First-principles data

Task: estimate the GAM result for the (111) cubic Cs2 I6 Po1 surface in Fm-3m (13.5 Å thin film).
Answer: electron affinity 4.08 eV

Q: What does r²SCAN give for the (010) surface of SrHOI in Pnma (10.5 Å film)?
A: The electron affinity is 1.39 eV.

Task: estimate the HSE06+D3 result for a sheet of Sn2Ge2S3Se5 in Pm (1 layer) (remark: doubtful).
Answer: electron affinity 5.45 eV

Task: estimate the HSE result for the (110) surface of CsAuC2 in P4/mmm (10.0 Å film).
Answer: electron affinity 2.31 eV